Formula	Space group	Case	Functional	Remark	Result
the gas-phase ion-pair formation e⁻ + Zr(NH2)2(NMe2) → Zr(NH2)2⁻ + NMe2⁺ (rearranged) + e⁻	-	-	B2GP-PLYP-D3(BJ)//ωB97X-D3(BJ)	not checked against measurements; spin-contaminated	thermochemical threshold energy at 0 K 9.37 eV
ordered Ga₀.₅Al₀.₅Sb	P-4m2, tetragonal	platinum replacing aluminum, an ordered alloy	r2SCAN+rVV10 with HSE06 band edges	a further charge may be stable	highest stable charge 0.00 e